Crystal	Space group	Case	Functional	Result
TlYCdS3	Cmcm	-	r2SCAN meta-GGA	heat of formation -1.33 eV atom⁻¹
Cu6GaGe(112) surface	P4/mmm	-	r2SCAN meta-GGA	WF 4.86 eV
Mg7Ge9O24	P2	neutral germanium vacancy defect	r2SCAN meta-GGA	change in net spin moment caused by a single vacancy 0.00 μB
Ga2Te2S	Cc	-	r²SCAN+rVV10	shear modulus of elasticity 19 GPa; Young modulus 48 GPa